Calculated properties

We ran optB86b-vdW on r2SCAN geometries on Cd impurity in VN in P-6m2, No. 187 (Δμi ≤ 0 and vacancy E_f ≥ 0 as the only bounds on the rich limits, no limits from other compounds) (remark: the same calculation in r2SCAN missed its lab check; a structure wasn't relaxed in its final electronic state; this route is in doubt) and found that its equilibrium activation energy of diffusion by V vacancies, from its most stable site (V-rich) is 6.75 eV, its equilibrium activation energy of diffusion by N vacancies, from its most stable site (V-rich) is 6.67 eV, its equilibrium activation energy of diffusion by V vacancies, from its most stable site (N-rich) is 4.01 eV and its equilibrium activation energy of diffusion by N vacancies, from its most stable site (N-rich) is 14.87 eV.